According to ωB97M-V/C-PCM//B3LYP-D4, In-O cleavage by HCl(aq) in a model of In silicate (cluster: [In(OH)3-OSi(OH)3]⁻) (via initial addition of the incoming ligand to the metal, 1 M etchant as a preformed complex, 3 added explicit waters) (remark: this method missed its lab check; the change with temperature is unreliable; the metal has fewer neighbors than in many solids, so may react far more easily than its film; the metal may hold too few waters; ωB97M-V's barriers on metals are below measured ones; forms with a further bridge, which can be much lower, were left out) has a log10 of the reaction rate per bond in 1/s from the Eyring equation at 80 °C with the preassociated etchant complex at 1 M of 9.0. According to r2SCAN-D4/SMD//B3LYP-D4, the aqueous oxidation of the Si-H bond of Si(GeH3)3-H (a SiGe cluster model) by peracetic acid with HF (3 additional explicit water molecules, 1 M preassociated etchant, single-step oxidation) (remark: this method missed its lab check; the change with temperature is unreliable; another saddle is lower in this method) has a log10 of the reaction rate per bond in 1/s from the Eyring equation at 80 °C with the preassociated etchant complex at 1 M of -1.6. At the ωB97M-V/C-PCM//B3LYP-D4 level, the aqueous cleavage of the Ti-O bond of Ti(OH)2F-OTi(OH)3 (a cluster model of TiO2) by OH⁻ (3 further explicit waters, etchant at 1 mol/L, hydrolysis) (remark: this method missed its lab check; the change with temperature is unreliable; the metal has fewer neighbors than in many solids, so may react far more easily than its film; the metal may hold too few waters; ωB97M-V's barriers on metals are below measured ones; forms with a further bridge, which can be much lower, were left out) shows a log10 of the per-bond transition state theory rate in s⁻¹ at 80 °C in 1 M etchant of 8.2. According to ωB97M-V/C-PCM//B3LYP-D4, In–N bond cleavage in In(NH2)2(NH3)-NHIn(NH2)2(NH3) (a cluster model of InN) by HF2⁻ in aqueous solution (3 additional explicit water molecules, 1 M etchant, pathway in which the metal first binds the incoming group) (remark: this method missed its lab check; the change with temperature is unreliable; the metal has fewer neighbors than in many solids, so may react far more easily than its film; the metal may hold too few waters; ωB97M-V's barriers on metals are below measured ones; forms with a further bridge, which can be much lower, were left out) has a log10 of the per-bond transition state theory rate in s⁻¹ at 80 °C in 1 M etchant of 5.2. According to LC-ωPBE-D3(BJ)/SMD//B3LYP-D4, the aqueous Si(SiH3)3-H + HF2⁻ reaction (Si-H cleavage, Si cluster model) (microsolvated by 6 extra waters, 1 mol/L etchant, associative route) (remark: this method missed its lab check; the change with temperature is unreliable) has a log10 of the per-bond transition state theory rate in s⁻¹ at 80 °C in 1 M etchant of -3.3. At the LC-ωPBE-D3(BJ)/SMD//B3LYP-D4 level, the aqueous cleavage of the Zr-O bond of Zr(OH)F2-OZr(OH)3 (a cluster model of ZrO2) by HF2⁻ (3 further explicit waters, etchant at 1 mol/L, a path on which the metal first binds the new group) (remark: this method missed its lab check; the change with temperature is unreliable; the metal has fewer neighbors than in many solids, so may react far more easily than its film; the metal may hold too few waters; ωB97M-V's barriers on metals are below measured ones; forms with a further bridge, which can be much lower, were left out) shows a log10 of the per-bond transition state theory rate in s⁻¹ at 80 °C in 1 M etchant of 5.7. According to PBE0-D3(BJ)/SMD//B3LYP-D4, the OH⁻ etching of the Si-H bond of the SiH(CH3)2-H cluster (model for H-rich SiC or SiCO) in water (microsolvated by 3 extra waters, 1 mol/L etchant, associative route) (remark: this method missed its lab check; the change with temperature is unreliable) has a log10 of the per-bond transition state theory rate in s⁻¹ at 80 °C in 1 M etchant of 0.0. At the ωB97M-V/C-PCM//B3LYP-D4 level, the aqueous cleavage of the Si-O bond of Si(OSiH3)2(CH3)-OSiH3 (a cluster model of a low-k organosilicate) by water (helped by F⁻) (microsolvated by 3 extra waters, 1 mol/L etchant, associative route) (remark: this method missed its lab check; the change with temperature is unreliable) shows a log10 of the per-bond transition state theory rate in s⁻¹ at 80 °C in 1 M etchant of -2.3. According to r2SCAN-D4/SMD//B3LYP-D4, Si–Ge bond oxidation by aqueous H2O2/HF in the SiH(OH)2-GeH3 cluster model of SiGe (3 more explicit waters, c(etchant) = 1 mol/L, etchant preassembled, oxidation in multiple steps) (remark: this method missed its lab check; the change with temperature is unreliable; ωB97M-V's barriers for Ge and SiGe are far above those from measured etch rates) has a log10 of the reaction rate per bond in 1/s from the Eyring equation at 80 °C with the preassociated etchant complex at 1 M of 3.5. At the ωB97M-V/C-PCM//B3LYP-D4 level, Ge–O bond cleavage in Ge(OGeH3)(OH)2-OGeH3 (a cluster model of GeO2) by HF2⁻ in aqueous solution (microsolvated by 3 extra waters, 1 mol/L etchant, associative route) (remark: this method missed its lab check; the change with temperature is unreliable) shows a log10 of the per-bond transition state theory rate in s⁻¹ at 80 °C in 1 M etchant of 7.0. According to ωB97M-V/C-PCM//B3LYP-D4, the aqueous cleavage of the Sc-N bond of ScF2(H2O)-NHSc(OH)2(H2O) (a cluster model of ScN) by HF (3 further explicit waters, etchant at 1 mol/L, a path on which the metal first binds the new group) (remark: this method missed its lab check; the change with temperature is unreliable; the metal has fewer neighbors than in many solids, so may react far more easily than its film; the metal may hold too few waters; ωB97M-V's barriers on metals are below measured ones; forms with a further bridge, which can be much lower, were left out) has a log10 of the per-bond transition state theory rate in s⁻¹ at 80 °C in 1 M etchant of 4.1. According to LC-ωPBE-D3(BJ)/SMD//B3LYP-D4, the aqueous oxidation of the Si-H bond of SiH2(SiH3)-H (a cluster model of silicon) by peracetic acid with HF (3 further explicit waters, etchant at 1 mol/L, its parts already together, one-step oxidation) (remark: this method missed its lab check; the change with temperature is unreliable) has a log10 of the reaction rate per bond in 1/s from the Eyring equation at 80 °C with the preassociated etchant complex at 1 M of -11.6.